Ag₄Sn₃Se₈ (space group R3̄m), neutral Ag-on-Sn antisite, cell size N_atoms = 30 by GGA-PBEsol -> mean density of states in a window of roughly ±0.4 eV centred on EF 0.331 states/eV per atom